{"formula": "monoclinic Ca₃IrZn", "sg": "P2₁/c", "case": "193Ir Mössbauer spectrum", "xc": "r2SCAN", "Ir IS vs. Ir metal [mm/s]": 1.87}